Simulation summary

With r2SCAN+rVV10, we obtain for Sc<sub>5</sub>ZrC<sub>3</sub> (Cm) a volume of 17 Å³ per atom.